r²SCAN gives SrCuOSe in P6₃mc an interband imaginary permittivity ε″ at 3 eV of 0.94 and an interband imaginary permittivity ε″ at 5 eV of 2.7.
HSE06 predicts that CsRb₂Pb₂F₇ in C2/m has a calculated band-gap energy of 4.6 eV.